{"formula": "Zr4S3OH4Br4", "sg": "R3m", "xc": "revTPSS", "remark": "doubtful: it includes the strain energy of another functional's geometry", "energy of mixing from ZrSHBr and ZrOHBr in the R3m structure [meV/atom]": 1.504}